Calculations on an O atom (bonded to 2 Ga and 1 Zn; 3.64 Å from the defect) at an O vacancy with one H 2.3 Å away (charge -1; as H on metal; the missing O was bonded to 2 Ga and 1 Zn; the metals nearest to the vacant site are Ga at 1.6 Å, Ga at 1.8 Å, Zn at 2.5 Å, Zn at 2.9 Å and Zn at 3.3 Å) in a-GaZnO (Ga:Zn = 1:5) with LAK on r2SCAN geometries (remark: such values missed their lab check; a learned potential made the glass; metals trap two of the electrons, and in HSE06 such forms are almost never as stable as charge +1) yield a ¹⁷O quadrupole coupling constant (C_Q) of 4.77 MHz.

Calculations on an O atom (bonded to 2 Ga and 2 Zn; to 2 Ga and 1 Zn without the defect; 2.56 Å from the defect) at an O vacancy holding one H (charge -1; as H on metal; the missing O was bonded to 2 Ga and 2 Zn; nearest metals Zn at 1.3 Å, Ga at 1.9 Å, Ga at 2.4 Å, Zn at 2.5 Å and Zn at 2.9 Å) in a-In–Ga–Zn–O with cation ratio In:Ga:Zn = 1:1:4 with HSE06 on r2SCAN geometries (remark: such values missed their lab check; a learned potential made the glass; metals trap two of the electrons, and in HSE06 such forms are almost never as stable as charge +1) yield a ¹⁷O quadrupole coupling constant (C_Q) of 4.07 MHz.

With r²SCAN, we obtain for an O atom (bonded to 2 Ga and 1 Zn; 2.78 Å from the defect) (the higher in coupling of 2 such) at interstitial H (charge +1; as a hydroxyl; nearest metals Ga at 2.3 Å, Ga at 2.4 Å, Zn at 2.5 Å, Zn at 2.9 Å and Ga at 3.1 Å) in amorphous In-Ga-Zn oxide (In:Ga:Zn = 1:3:2) (remark: such values missed their lab check; a learned potential made the glass; includes a lasting rearrangement of the glass) a ¹⁷O quadrupole coupling constant (C_Q) of 5.97 MHz and an electric field gradient asymmetry parameter of 0.40.

Calculations on an O atom (bonded to 4 In; 3.40 Å from the defect) at interstitial H (charge -1; as H on metal; nearest metals In at 1.7 Å, In at 2.5 Å, In at 3.1 Å, In at 3.3 Å and In at 3.4 Å) in amorphous In-Zn oxide (In:Zn = 5:1) with HSE06 on r2SCAN geometries (remark: such values missed their lab check; a learned potential made the glass; usually not the lowest form at this charge; includes a lasting rearrangement of the glass) yield a ¹⁷O quadrupole coupling constant (C_Q) of 2.96 MHz.

With r²SCAN, we obtain for an O atom (bonded to 1 In and 2 Ga; 3.62 Å from the defect) at an O vacancy (charge 0; the missing O was bonded to 1 In, 1 Ga and 1 Zn; nearest metals Ga at 1.7 Å, Zn at 1.7 Å, In at 2.9 Å, Ga at 3.1 Å and Ga at 3.2 Å) in a-In–Ga–Zn–O with cation ratio In:Ga:Zn = 1:2:1 (remark: such values missed their lab check; a learned potential made the glass; includes a lasting rearrangement of the glass) a ¹⁷O quadrupole coupling constant (C_Q) of 5.06 MHz and an electric field gradient asymmetry parameter of 0.74.

With LAK on r2SCAN geometries, we obtain for an O atom (neighbours Ga at 1.83 Å (which has 4 O), Ga at 1.87 Å (4 O), Zn at 1.93 Å (3 O); 2.88 Å from the defect) at an O vacancy holding two H (charge 0; as two H on metals; the missing O was bonded to 2 Ga and 1 Zn; nearest metals Ga at 1.8 Å, Ga at 2.1 Å, Zn at 2.1 Å, Ga at 3.5 Å and Zn at 3.7 Å) in a-GaZnO (Ga:Zn = 1:1) (remark: such values missed their lab check; a learned potential made the glass) a ¹⁷O quadrupole coupling constant (C_Q) of 4.93 MHz and an electric field gradient asymmetry parameter of 0.14.

Calculations on an O atom (bonded to 1 In, 1 Ga and 2 Zn; 3.32 Å from the defect) at an O vacancy holding two H (charge +2; as one H on metal and a hydroxyl; the missing O was bonded to 2 In, 1 Ga and 1 Zn; nearest metals Zn at 1.8 Å, Ga at 1.9 Å, In at 2.8 Å, In at 2.8 Å and In at 3.2 Å) in amorphous In-Ga-Zn oxide (In:Ga:Zn = 3:2:1) with LAK on r2SCAN geometries (remark: such values missed their lab check; a learned potential made the glass; the sign means little, as η is near 1) yield a ¹⁷O quadrupole coupling constant (C_Q) of 1.95 MHz.

With LAK on r2SCAN geometries, we obtain for an O atom (bonded to 1 In and 2 Ga; 2.67 Å from the defect) at an O vacancy holding one H (charge -1; as H on metal; the missing O was bonded to 2 In, 1 Ga and 1 Zn; nearest metals In at 1.8 Å, Zn at 1.9 Å, Ga at 2.3 Å, In at 2.6 Å and Zn at 3.0 Å) in amorphous InGaZnO4 (remark: such values missed their lab check; a learned potential made the glass; it may ionize in a larger cell; metals trap two of the electrons, and in HSE06 such forms are almost never as stable as charge +1) a ¹⁷O quadrupole coupling constant (C_Q) of 5.74 MHz.

With LAK on r2SCAN geometries, we obtain for an O atom (bonded to 1 Ga and 3 Zn; 2.76 Å from the defect) at an O vacancy (charge 0; the missing O was bonded to 2 Ga and 2 Zn; nearest metals Ga at 1.5 Å, Zn at 1.5 Å, Ga at 1.9 Å, Zn at 2.9 Å and Ga at 3.5 Å) in a-GaZnO (Ga:Zn = 1:2) (remark: such values missed their lab check; a learned potential made the glass; the sign means little, as η is near 1) a ¹⁷O quadrupole coupling constant (C_Q) of -1.25 MHz.

Calculations on an O atom (bonded to 3 Ga; 3.64 Å from the defect) at an O vacancy (charge +2; the missing O was bonded to 3 Ga; nearest metals Ga at 2.1 Å, Ga at 2.1 Å, Ga at 2.2 Å, Ga at 3.1 Å and Ga at 3.1 Å) in Ga2O3 (amorphous) with HSE06 on r2SCAN geometries (remark: such values missed their lab check; a learned potential made the glass) yield a ¹⁷O quadrupole coupling constant (C_Q) of 5.42 MHz.

Calculations on an O atom (bonded to 2 Ga and 1 Zn at 1.83 to 1.91 Å) in a-GaZnO (Ga:Zn = 2:1) (defect-free quenched configuration #6) with r2SCAN with semicore states (remark: such values missed their lab check; a learned potential made the glass) yield a ¹⁷O quadrupole coupling constant (C_Q) of 5.46 MHz.

Calculations on an O atom (bonded to 4 Zn; 2.61 Å from the defect) at an O vacancy holding one H (charge -1; as H on metal; the missing O was bonded to 1 In and 3 Zn; nearest metals In at 1.6 Å, Zn at 2.0 Å, Zn at 2.0 Å, Zn at 2.2 Å and Zn at 3.1 Å) in amorphous In-Ga-Zn oxide (In:Ga:Zn = 2:1:3) with HSE06 on r2SCAN geometries (remark: such values missed their lab check; a learned potential made the glass; it may ionize in a larger cell; metals trap two of the electrons, and in HSE06 such forms are almost never as stable as charge +1) yield a ¹⁷O quadrupole coupling constant (C_Q) of 1.87 MHz.

With HSE06 on r2SCAN geometries, we obtain for an O atom (bonded to 3 Ga and 1 Zn; 2.90 Å from the defect) at an O vacancy (charge 0; the missing O was bonded to 3 Ga and 1 Zn; nearest metals Ga at 1.4 Å, Ga at 1.8 Å, Zn at 2.6 Å, Ga at 2.8 Å and Ga at 3.5 Å) in amorphous Ga-Zn oxide (Ga:Zn = 5:1) (remark: such values missed their lab check; a learned potential made the glass; includes a lasting rearrangement of the glass) a ¹⁷O quadrupole coupling constant (C_Q) of 2.93 MHz.

Calculations on an O atom (bonded to 3 Zn; to 4 Zn without the defect; 2.97 Å from the defect) at an O vacancy holding two H (charge 0; as two H on metals; the missing O was bonded to 4 Zn; nearest metals Zn at 1.7 Å, Zn at 2.0 Å, Zn at 2.1 Å, Zn at 2.6 Å and In at 3.1 Å) in a-InZnO (In:Zn = 1:5) with HSE06 on r2SCAN geometries (remark: such values missed their lab check; a learned potential made the glass) yield a ¹⁷O quadrupole coupling constant (C_Q) of 3.55 MHz.

Calculations on an O atom (bonded to 1 In and 3 Zn at 1.96 to 2.22 Å) in a-InZnO (In:Zn = 1:3) (defect-free quenched configuration #5) with LAK on r2SCAN geometries (remark: such values missed their lab check; a learned potential made the glass; the sign means little, as η is near 1) yield a ¹⁷O quadrupole coupling constant (C_Q) of 1.73 MHz.

With HSE06 on r2SCAN geometries, we obtain for an O atom (bonded to 3 In and 1 Ga; 3.91 Å from the defect) at an O vacancy holding one H (charge +1; as H on metal; the missing O was bonded to 4 In; nearest metals In at 2.1 Å, In at 2.2 Å, In at 2.6 Å, In at 2.6 Å and In at 3.7 Å) in amorphous In-Ga-Zn oxide (In:Ga:Zn = 3:1:1) (remark: such values missed their lab check; a learned potential made the glass) a ¹⁷O quadrupole coupling constant (C_Q) of 2.10 MHz.

With LAK on r2SCAN geometries, we obtain for an O atom (bonded to 1 In and 2 Ga; 3.73 Å from the defect) at interstitial H (charge +1; as a hydroxyl; nearest metals Ga at 2.4 Å, Ga at 2.5 Å, Ga at 2.9 Å, Ga at 2.9 Å and In at 3.4 Å) in a-In–Ga–Zn–O with cation ratio In:Ga:Zn = 2:3:1 (remark: such values missed their lab check; a learned potential made the glass) a ¹⁷O quadrupole coupling constant (C_Q) of 5.35 MHz.

Calculations on an O atom (bonded to 2 In and 2 Zn; 3.32 Å from the defect) at an O vacancy (charge +2; the missing O was bonded to 4 In; nearest metals In at 2.1 Å, In at 2.3 Å, In at 2.5 Å, In at 2.6 Å and In at 3.3 Å) in a-InZnO (In:Zn = 2:1) with LAK on r2SCAN geometries (remark: such values missed their lab check; a learned potential made the glass) yield a ¹⁷O quadrupole coupling constant (C_Q) of 2.62 MHz.

With LAK on r2SCAN geometries, we obtain for an O atom (bonded to 1 In and 2 Ga at 1.83 to 2.27 Å) in a-In–Ga–Zn–O with cation ratio In:Ga:Zn = 1:4:1 (defect-free quenched configuration #5) (remark: such values missed their lab check; a learned potential made the glass) a ¹⁷O quadrupole coupling constant (C_Q) of 5.02 MHz.

Calculations on an O atom (bonded to 3 In and 1 Zn; 2.84 Å from the defect) at interstitial H (charge -1; as H on metal; nearest metals Zn at 1.6 Å, Zn at 1.6 Å, In at 2.9 Å, In at 2.9 Å and In at 3.2 Å) in a-InZnO (In:Zn = 1:1) with LAK on r2SCAN geometries (remark: such values missed their lab check; a learned potential made the glass; usually not the lowest form at this charge; includes a lasting rearrangement of the glass) yield a ¹⁷O quadrupole coupling constant (C_Q) of -3.15 MHz.

With r²SCAN, we obtain for an O atom (bonded to 4 Zn; 3.25 Å from the defect) at interstitial H (charge -1; as a hydroxyl; nearest metals Zn at 2.6 Å, Zn at 2.7 Å, Zn at 2.9 Å, Ga at 3.0 Å and In at 3.2 Å) in a-In–Ga–Zn–O with cation ratio In:Ga:Zn = 1:3:6 (remark: such values missed their lab check; a learned potential made the glass; it may ionize in a larger cell; metals trap two of the electrons, and in HSE06 such forms are almost never as stable as charge +1) a ¹⁷O quadrupole coupling constant (C_Q) of 2.30 MHz and an electric field gradient asymmetry parameter of 0.17.

With HSE06 on r2SCAN geometries, we obtain for an O atom (bonded to 1 In and 2 Ga; 3.13 Å from the defect) at interstitial H (charge +1; as a hydroxyl; nearest metals Ga at 2.5 Å, In at 2.6 Å, Ga at 2.6 Å, In at 2.6 Å and Ga at 2.7 Å) in amorphous In-Ga oxide (In:Ga = 1:5) (remark: such values missed their lab check; a learned potential made the glass) a ¹⁷O quadrupole coupling constant (C_Q) of 4.84 MHz.

Calculations on an O atom (bonded to 3 In; 2.82 Å from the defect) at interstitial H (charge -1; as H on metal; nearest metals Ga at 1.7 Å, In at 1.9 Å, In at 2.9 Å, In at 3.2 Å and Ga at 3.6 Å) in a-InGaO (In:Ga = 2:1) with r²SCAN (remark: such values missed their lab check; a learned potential made the glass; usually not the lowest form at this charge) yield a ¹⁷O quadrupole coupling constant (C_Q) of 5.63 MHz and an electric field gradient asymmetry parameter of 0.35.

With r²SCAN, we obtain for an O atom (bonded to 4 Zn; 3.26 Å from the defect) at an O vacancy (charge +2; the missing O was bonded to 1 In and 3 Zn; nearest metals Zn at 2.3 Å, In at 2.4 Å, Zn at 2.8 Å, Zn at 2.9 Å and Zn at 3.0 Å) in a-InZnO (In:Zn = 1:2) (remark: such values missed their lab check; a learned potential made the glass) a ¹⁷O quadrupole coupling constant (C_Q) of 2.94 MHz and an electric field gradient asymmetry parameter of 0.70.